Computed values

Q: What does DFT-PBEsol give for MgSSe2TeZn3 in Pm?
A: The bulk elastic modulus is 58 GPa.